DFT results

## TiNbC2 (Pmm2)
r2SCAN+rVV10 results
electronic density of states near the Fermi level (within about 0.2 eV): 0.720 states/eV per atom
average electron speed at the Fermi level: 2.896 10⁵ m/s

## cubic HfWIn4 (No. 216)
PBEsol results
computed energy band gap: 0.00 eV

## β-gallia, -2% uniaxial strain along [010]
PET-MAD-S 1.6 (machine-learned potential) results
strain energy: 3.794 meV atom⁻¹
tension-positive uniaxial stress: -5.793 GPa

## tetragonal Ag2AuIn (No. 123)
PBEsol results
elastic constant C13: 95.83 GPa
elastic constant C33: 134.8 GPa
elastic constant C44: 34.13 GPa
Hill-averaged Poisson ratio: 0.399

## orthorhombic TiTa2W3 (No. 35)
PBEsol results
lowest optical phonon frequency at Γ (imaginary shown as negative): 46.41 cm⁻¹
electron-phonon coupling strength λ: 1.000
electronic MFP λe (T = 300 K): 4.430 nm

## Sn2SiGeSe8 (P-1)
HSE06+D3(BJ) results
E_mix (ref. SnGeSe4 and SnSiSe4, both C2/m): 0.215 meV atom⁻¹

## trigonal CV2 (No. 164), +2.4% uniaxial strain along [11-20]
HISS results
remark: doubtful: the cells may differ in a second way, such as a distortion that only some of them made, so their differences needn't come from the stated change
lowest optical phonon frequency at Γ (imaginary shown as negative): 251.8 cm⁻¹

## TiSiO4 (P2/c), on the lattice of SnSiO4
LDA results
computed energy band gap: 2.01 eV